Calculated properties

According to transition-state theory on r2SCAN+rVV10 (no better than guessing on published processes), the initial uptake of tricarbonyl(trimethylenemethane)ruthenium after the inhibitor pyridine (100 Pa; a layer with a one-molecule gap in each cell wherever it stays) on bare TiN(100) versus amorphous Si3N4 with 4.3 NH2 and 4.3 NH per nm² (precursor at 10 Pa) (remark: this method missed its lab check on sticking probabilities; first steps on ideal surfaces, not a film's selectivity; one patch of a glass that a learned potential made; the limits are for a further step that takes 1 s or no time; the slab has a lower form; this approach missed its lab check on selectivity; uptake on TiN(100) may be too low) has a lower-bound estimate of the decadic logarithm of the uptake-rate ratio of TiN(100) to Si3N4 at 150 °C of -13.5, a lower-bound estimate of the decadic logarithm of the uptake-rate ratio of TiN(100) to Si3N4 at 250 °C of -12.0, a lower-bound estimate of the decadic logarithm of the uptake-rate ratio of TiN(100) to Si3N4 at 350 °C of -12.1, an upper bound of the log10 uptake-rate ratio of TiN(100) to Si3N4 at 150 °C of -9.5, an upper bound of the log10 uptake-rate ratio of TiN(100) to Si3N4 at 250 °C of -7.0 and an upper bound of the log10 uptake-rate ratio of TiN(100) to Si3N4 at 350 °C of -5.6.